Simulation summary

Task: estimate the PET-OMat-S (machine-learned potential) result for Zr₂TiHfO₈ (I4̄2m) ((001)-plane biaxial strain: +2.25%, cell clamped out of plane).
Answer: strain energy per atom 18.05 meV per atom and average in-plane stress (tensile positive) 10.93 GPa

Q: What does r²SCAN give for LaRbS₂ (R3̄m) (+2% isotropic strain within the (0001) plane)?
A: The strain energy per atom is 6.454 meV per atom and the average in-plane stress (tensile positive) is 1.677 GPa.

Task: estimate the PBEsol result for cubic SrSi₂ ((111)-plane biaxial strain: -4.5%, cell clamped out of plane).
Answer: strain energy per atom 52.83 meV per atom and average in-plane stress (tensile positive) -8.947 GPa

Task: estimate the PBEsol result for Ti₂N₂O (Cmc2₁) (-2% isotropic strain within the (100) plane).
Answer: strain energy per atom 4.831 meV per atom and average in-plane stress (tensile positive) -2.096 GPa

Q: What does rev-vdW-DF2 give for trigonal Te (P3221) (+2.4% uniaxial strain along [0001])?
A: The strain energy per atom is 2.755 meV per atom and the uniaxial stress σ (positive in tension) is 1.101 GPa.

Task: estimate the PBE result for Ru₄Ge₃Si (R3) (-2% isotropic strain within the (112̄0) plane).
Answer: strain energy per atom 13.80 meV per atom and average in-plane stress (tensile positive) -7.618 GPa

Q: What does PET-OMat-S (machine-learned potential) give for a sheet of InSe (biaxially strained in plane by +1.5%)?
A: The strain energy per atom is 3.127 meV per atom and the mean in-plane stress (σ_xx + σ_yy)/2 (negative in compression) is 0.895 N/m.

Q: What does PET-OMAD-S (machine-learned potential) give for AlIn₂Sc₂N₅ (R3m) (-1.5% strain applied along the [0001] axis)?
A: The strain energy per atom is 2.915 meV per atom and the uniaxial stress σ (positive in tension) is -5.561 GPa.